HfNbSeSTe2 [P3m1], 2 + 2 superlattice
functional: rMGGAC
density of states within about 0.4 eV of the Fermi energy: 0.434 states/eV per atom